## aqueous [Pd(SO4)2(H2O)2]²⁻, square planar, singlet, ligand bound by 2 sulfuryl O; ligand, in any protonation state: sulfate
B3LYP-D4/C-PCM with no outer waters results
bond length from Pd to the ligand's sulfuryl O: 2.021 Å
bond length from Pd to water: 2.065 Å